First-principles data

r2SCAN meta-GGA predicts that MoCSi (I4mm, #107) (+3% isotropic strain within the (001) plane) has a N(E) within ~0.2 eV of EF of 0.671 states/eV per atom and a ⟨vF⟩ of 4.181 10⁵ m/s.
GLLB-SC gives ordered Hf₀.₅Ti₀.₅GeO₄ (C2/m, #12) (-2% isotropic strain within the (010) plane) a computed bandgap energy of 3.60 eV.
PET-OMAD-S+D3(BJ) (machine-learned potential) predicts that BiSbS₃ (R3m, #160) has a bulk modulus B0 of 46 GPa.
r2SCAN meta-GGA gives NbC (P63/mmc) a N(E) within ~0.2 eV of EF of 0.436 states/eV per atom and a ⟨vF⟩ of 4.477 10⁵ m/s.
DFT (PBEsol) predicts that Pr2SnAu2 (P4/mbm) has a crystallographic density Dx of 10.85 g/cm^3, a mean nearest-neighbour (NN) spacing of 2.934 Å, an a of 7.963 Å, a cell length c of 3.835 Å and a mean distance between the Au site and its first-shell neighbors of 2.806 Å.
PBE+SOC predicts that ZrTeO₄ (Cmmm, #65) has a computed minimum direct band gap of 1.651 eV.
DFT (PBEsol) predicts that VTaSe₄ (P6̄m2, #187) has a magnetization M of 0.14 μB per atom.
DFT-LDA predicts that Ag₆ZnIn (P4/mmm, #123) has a computed bandgap energy of 0.00 eV.